DFT results

With transition-state theory on ωB97M-V//r2SCAN+rVV10, we obtain for the reaction MoCl5 → MoCl4* + Cl* on amorphous HfO2 bearing 6.7 fluorine atoms per square nanometer (10 Pa gas pressure, 1.19 nm² cell) (remark: r2SCAN+rVV10 missed its lab check on sticking probabilities; a lower path may exist; one patch of a glass that a learned potential made; the slab has a lower form) a log10 of the backward rate constant (s⁻¹) at 250 °C of 6.3.

With optB88-vdW//r2SCAN+rVV10, we obtain for MoCl5 adsorbed on a full inhibitor layer of butanoic acid (bound by nPrCOOH → C4H7O2* + ½ H2; 5.6 per nm²) on clean TiN(100) (in-plane cell area 1.78 nm²) (remark: not checked against measurements; the adsorbed precursor is ionized, so this holds only at about one per cell) a molecular adsorption energy, E(surface + molecule) − E(surface) − E(molecule) of -1.61 eV.

Calculations on the reaction MoO2(acac)2 → MoO(acac)2* + O* (MoO2(acac)2 = bis(acetylacetonato)dioxomolybdenum) at a full inhibitor layer of acetylacetone (enol) (bound by Hacac → C5H7O2* + ½ H2; 2.7 per nm²) on bare W(110) slab (10 Pa gas pressure, 1.48 nm² cell) with transition-state theory on rev-vdW-DF2//r2SCAN+rVV10 (remark: not checked against measurements; from a constrained structure, not a true saddle; other bonds change too; the inhibitors move aside, over an unknown barrier; the top may be a constrained point on the way into the layer; with estimated vibrations) yield an Arrhenius parameter E_a for the rate constant from the adsorbed state at 250 °C of 0.99 eV, a lg(k/s⁻¹) for the reaction starting from the adsorbed state, 250 °C of 2.5, a log10 of the backward rate constant (s⁻¹) at 250 °C of 5.1 and a log10(r_fwd / s⁻¹) per site at 250 °C, reverse reaction neglected of -5.9.

With transition-state theory on optB88-vdW//r2SCAN+rVV10, we obtain for the reaction Ta(NtBu)(NMe2)3 → C10H26N4Ta* + H* (by C-H scission; Ta(NtBu)(NMe2)3 = (tert-butylimido)tris(dimethylamido)tantalum) at a full inhibitor layer of (dimethylamino)trimethylsilane (bound by SiMe3(NMe2) → SiC5H14N* + ½ H2; 2.0 per nm²) on bare Mo(110) slab (10 Pa gas pressure, 1.54 nm² cell) (remark: not checked against measurements; with estimated vibrations) an Arrhenius parameter E_a for the rate constant from the adsorbed state at 250 °C of 1.32 eV, a lg(k/s⁻¹) for the reaction starting from the adsorbed state, 250 °C of -3.0 and a log10 of the reactive uptake coefficient at 250 °C of -14.8.

With transition-state theory on rev-vdW-DF2//r2SCAN+rVV10, we obtain for the reaction C2H3O2* + HCl → AcOH + Cl* at a full inhibitor layer of acetic acid (bound by AcOH + OH* → C2H3O2* + H2O; 0.7 per nm²) on methylated amorphous SiO2 (a model of SiOCH), with 2.8 Si-CH3 and 1.4 OH per nm² (1.45 nm² cell, gas at 10 Pa) (remark: r2SCAN+rVV10 missed its lab check on layers' densities and losses; a higher saddle may lie on the way; one patch of a glass that a learned potential made; the saddle covers only part of the step; the slab may have a lower form) an Arrhenius parameter E_a for the rate constant from the adsorbed state at 250 °C of 0.71 eV, a lg(k/s⁻¹) for the reaction starting from the adsorbed state, 250 °C of 3.7, a log10 of the backward rate constant (s⁻¹) at 250 °C of 5.2 and a log10 of the reactive uptake coefficient at 250 °C of -8.3.

With transition-state theory on r2SCAN+rVV10, we obtain for (cyclopentadienyl)tris(dimethylamido)hafnium adsorbed on a full inhibitor layer of (dimethylamino)dimethyl(octyl)silane (bound by SiMe2(nOct)(NMe2) → SiC12H28N* + ½ H2; 1.3 per nm²) on bare Cu(111) slab (10 Pa gas pressure, 1.48 nm² cell) (remark: not checked against measurements; with estimated vibrations) a log₁₀ of the equilibrium fractional surface coverage of the undissociated molecule at 250 °C, reactions excluded of -8.7.

With transition-state theory on optB88-vdW//r2SCAN+rVV10, we obtain for the reaction Si(nPr)(OMe)3 → Si(nPr)(OMe)2* + OMe* (with one of the surface's OH pulled off it and onto the Si; Si(nPr)(OMe)3 = trimethoxy(propyl)silane) on hydroxylated monoclinic ZrO2(-111), with 4.5 bridging OH per nm² (1.33 nm² cell, gas at 10 Pa) (remark: r2SCAN+rVV10 missed its lab check on sticking probabilities; a higher saddle may lie on the way; includes a rearrangement of the surface; the product can fall back, so it assumes a further step that takes 1 s; with estimated vibrations) a log10 of net reaction events per site per second at 150 °C, disregarding competing reactions of -3.5, a log10 of net reaction events per site per second at 250 °C, disregarding competing reactions of -3.7, a log10 of net reaction events per site per second at 350 °C, disregarding competing reactions of -6.2 and a log10 of net reaction events per site per second at 450 °C, disregarding competing reactions of -8.1.

With transition-state theory on rev-vdW-DF2//r2SCAN+rVV10, we obtain for bis(ethylcyclopentadienyl)ruthenium adsorbed on a full inhibitor layer of (dimethylamino)trimethylsilane (bound by SiMe3(NMe2) → SiC3H9* + C2H6N*; 1.1 per nm²) on Ru(0001), with a quarter layer of O in hcp hollows (2×2) (1.76 nm² cell, gas at 10 Pa) (remark: not checked against measurements; with estimated vibrations) a log₁₀ of the equilibrium fractional surface coverage of the undissociated molecule at 250 °C, reactions excluded of -7.2.

With r2SCAN+rVV10, we obtain for bis(cyclopentadienyl)ruthenium adsorbed on Si(100)-2×1:Cl, with a single Cl on every dimer atom (in-plane cell area 1.18 nm²) a shortest distance from the molecule's H to the surface's Cl of 2.92 Å.